DFT results

Crystal  Space group  Theory  Electron effective mass [electron masses]
ScGaAl2O6  P-3m1  DFT (LDA)  0.46